First-principles data

Q: What does r2SCAN+U+rVV10 give for CuMn3Br8 (C2/m)?
A: The largest atomic moment is 4.54 μB, the magnetisation is 0.00 T and the lead of parallel spins over the best other order is -7 meV per magnetic atom.

Q: What does r2SCAN+rVV10 give for GdPdSi3 (I4mm) (remark: the magnetic order is undecided)?
A: The largest atomic moment is 7.05 μB, the magnetisation is 0.95 T, the size of the spin polarisation at Fermi level is 7 % and the lead of parallel spins over the best other order is 3 meV per magnetic atom.

Task: estimate the DFT-PBEsol result for MnU (Fd-3m).
Answer: largest atomic moment 1.96 μB, magnetisation 0.38 T and size of the spin polarisation at Fermi level 90 %

Q: What does DFT-HSE06 give for CaMn4O8 (P21/c)?
A: The largest atomic moment is 3.25 μB, the magnetisation is 0.00 T and the lead of parallel spins over the best other order is -23 meV per magnetic atom.

Q: What does r2SCAN+U give for Cu2O5Sc2 (Pna2_1)?
A: The largest atomic moment is 0.67 μB, the magnetisation is 0.00 T and the lead of parallel spins over the best other order is -1 meV per magnetic atom.

Q: What does DFT-r2SCAN give for InTi2Zn (P4/mmm)?
A: The largest atomic moment is 0.99 μB, the magnetisation is 0.00 T, the size of the spin polarisation at Fermi level is 0.00 % and the lead of parallel spins over the best other order is -36 meV per magnetic atom.

Task: estimate the DFT-r2SCAN result for Ta6Co16Ge7 (Fm-3m).
Answer: largest atomic moment 1.28 μB, magnetisation 0.00 T, size of the spin polarisation at Fermi level 0.00 % and lead of parallel spins over the best other order -16 meV per magnetic atom

Task: estimate the DFT-r2SCAN result for GdS3Sc (Pnma) (remark: the magnetic order is undecided).
Answer: largest atomic moment 6.97 μB, magnetisation 0.00 T and lead of parallel spins over the best other order 0.0 meV per magnetic atom

Q: What does r2SCAN+rVV10 give for Sc7P3 (P63mc) (remark: the magnetic order is undecided)?
A: The largest atomic moment is 0.15 μB, the magnetisation is 0.07 T and the size of the spin polarisation at Fermi level is 29 %.

Task: estimate the DFT-r2SCAN result for Fe3Pb (Pmmn).
Answer: largest atomic moment 2.93 μB, magnetisation 1.58 T and size of the spin polarisation at Fermi level 44 %

Q: What does r2SCAN+U give for Co2Mn3O8 (Pmn21)?
A: The largest atomic moment is 2.58 μB, the magnetisation is 0.27 T and the lead of parallel spins over the best other order is -43 meV per magnetic atom.

Q: What does DFT-r2SCAN give for BiCY3 (Cmcm) (remark: the magnetic order is undecided)?
A: The largest atomic moment is 0.05 μB, the magnetisation is 0.04 T and the size of the spin polarisation at Fermi level is 19 %.

Q: What does DFT-r2SCAN give for Co3Ga4Mn (I4/mmm)?
A: The largest atomic moment is 2.90 μB, the magnetisation is 0.00 T, the size of the spin polarisation at Fermi level is 0.00 % and the lead of parallel spins over the best other order is -35 meV per magnetic atom.

Task: estimate the r2SCAN+U result for AlMnO5Sm (Pbam) (remark: 4f moments left out).
Answer: largest atomic moment 2.59 μB, magnetisation 0.00 T and lead of parallel spins over the best other order -10 meV per magnetic atom

Q: What does DFT-r2SCAN give for LaNi4Pt (Cmmm)?
A: The largest atomic moment is 0.56 μB, the magnetisation is 0.23 T, the size of the spin polarisation at Fermi level is 54 % and the lead of parallel spins over the best other order is 25 meV per magnetic atom.

Q: What does DFT-r2SCAN give for Gd7Pt2Te2 (Imm2) (remark: the magnetic order is undecided)?
A: The largest atomic moment is 7.50 μB, the magnetisation is 0.00 T, the size of the spin polarisation at Fermi level is 0.00 % and the lead of parallel spins over the best other order is -2 meV per magnetic atom.

Task: estimate the DFT-r2SCAN result for Co15La2Mn2 (R-3m).
Answer: largest atomic moment 3.52 μB, magnetisation 1.44 T, size of the spin polarisation at Fermi level 44 % and lead of parallel spins over the best other order 91 meV per magnetic atom

Task: estimate the DFT-r2SCAN result for Te5ThTlV (Pmma).
Answer: largest atomic moment 1.99 μB, magnetisation 0.00 T, size of the spin polarisation at Fermi level 0.00 % and lead of parallel spins over the best other order -5 meV per magnetic atom

Q: What does DFT-r2SCAN give for CCo6Ta2 (Fm-3m)?
A: The largest atomic moment is 0.51 μB, the magnetisation is 0.00 T, the size of the spin polarisation at Fermi level is 0.00 % and the lead of parallel spins over the best other order is -4 meV per magnetic atom.

Q: What does r2SCAN+U give for Na4NiO4 (P-1)?
A: The largest atomic moment is 1.24 μB, the magnetisation is 0.00 T and the lead of parallel spins over the best other order is -7 meV per magnetic atom.

Q: What does DFT-r2SCAN give for BBaRu (P4/nmm) (remark: the magnetic order is undecided)?
A: The largest atomic moment is 0.10 μB and the magnetisation is 0.11 T.

Q: What does DFT-r2SCAN give for Mn3Nd2S12Sb4 (P-1) (remark: 4f moments left out)?
A: The largest atomic moment is 4.25 μB, the magnetisation is 0.00 T and the lead of parallel spins over the best other order is -38 meV per magnetic atom.

Task: estimate the r2SCAN+U result for VB2O4 (P21/c).
Answer: largest atomic moment 2.24 μB, magnetisation 0.00 T and lead of parallel spins over the best other order -11 meV per magnetic atom

Q: What does r2SCAN+U give for Ni4TiGeO8 (F-43m)?
A: The largest atomic moment is 1.69 μB, the magnetisation is 0.00 T and the lead of parallel spins over the best other order is -2 meV per magnetic atom.